{"formula": "tungsten at the symmetric [1-10] tilt boundary Σ3 (112) of fcc iridium", "case": "replacing Ir, 2.76 solute atoms per nm²", "xc": "DFT-r2SCAN", "remark": "the solute's site lies off the boundary plane", "shortest W–Ir interatomic distance [Å]": 2.64, "q_Bader(W solute) [e]": 1.35, "change in grain boundary normal expansion with respect to the clean boundary [Å]": 0.01}